{"compound": "AlVO4", "space_group": "P2/c", "method": "r2SCAN+D3(BJ)-ATM", "remark": "doubtful", "harmonic mean of the directional hole effective masses [m₀]": 1.044}
{"compound": "RbSbCl₃F", "space_group": "P1, triclinic", "method": "AM05", "remark": "doubtful", "harmonic mean of the directional hole effective masses [m₀]": 3.073}
{"compound": "MgPb₂Zn₂Se₅", "space_group": "I-4m2, tetragonal", "method": "optB88-vdW", "remark": "doubtful", "harmonic mean of the directional hole effective masses [m₀]": 0.761}
{"compound": "sodium metaborate", "space_group": "Cc, monoclinic", "method": "GGA-PBEsol", "remark": "doubtful", "harmonic mean of the directional hole effective masses [m₀]": 2.651}
{"compound": "In₂AlGaP₂Sb₂", "space_group": "Pm, monoclinic", "method": "r²SCAN", "remark": "doubtful", "harmonic mean of the directional hole effective masses [m₀]": 0.141}
{"compound": "Sb₂TlO₄F", "space_group": "C2/m, monoclinic", "method": "mTASK", "harmonic mean of the directional hole effective masses [m₀]": 1.105}
{"compound": "NaCd₂InS₄", "space_group": "I-42m, tetragonal", "method": "DFT-LDA", "harmonic mean of the directional hole effective masses [m₀]": 0.416}
{"compound": "CsTlIn₂I₄", "space_group": "P2/m, monoclinic", "method": "GGA-PBEsol", "remark": "doubtful", "harmonic mean of the directional hole effective masses [m₀]": 0.925}
{"compound": "CaIn₂Te₄", "space_group": "I-4, tetragonal", "method": "GGA-PBEsol", "harmonic mean of the directional hole effective masses [m₀]": 1.017, "G_Hill [GPa]": 6.05, "VRH Young's modulus [GPa]": 16.23, "second-order elastic constant C11 [GPa]": 52.07, "second-order elastic constant C12 [GPa]": 16.67}
{"compound": "CaPdH₆", "space_group": "R-3m, rhombohedral", "method": "GGA-PBEsol", "harmonic mean of the directional hole effective masses [m₀]": 0.308, "G_Hill [GPa]": 29.40, "VRH Young's modulus [GPa]": 72.08, "second-order elastic constant C11 [GPa]": 89.88, "second-order elastic constant C12 [GPa]": 23.03}
{"compound": "Na₂HgBr₃Cl", "space_group": "Cm, monoclinic", "method": "r²SCAN", "remark": "doubtful", "harmonic mean of the directional hole effective masses [m₀]": 1.236}
{"compound": "MgZn3Se4", "space_group": "P-43m", "method": "rVV10", "harmonic mean of the directional hole effective masses [m₀]": 0.262}
{"compound": "BeMg₃SeTe₃", "space_group": "Cm, monoclinic", "method": "vdW-DF3-opt1", "harmonic mean of the directional hole effective masses [m₀]": 0.500}
{"compound": "Al₄PAs₃", "space_group": "Amm2, orthorhombic", "method": "DFT-LDA", "harmonic mean of the directional hole effective masses [m₀]": 0.261}
{"compound": "NaNbTe₂", "space_group": "P-6m2, hexagonal", "method": "TASK", "remark": "doubtful", "harmonic mean of the directional hole effective masses [m₀]": 0.537}
{"compound": "MgZnTiSnO₆", "space_group": "R3, rhombohedral", "method": "r²SCAN", "harmonic mean of the directional hole effective masses [m₀]": 1.516, "highest phonon frequency at q = 0 for the cell used in the calculation [cm-1]": 680.3, "ΔH_mix relative to Zn₂TiSnO₆ (R3) and Mg₂TiSnO₆ (R3) [meV atom⁻¹]": -8.771}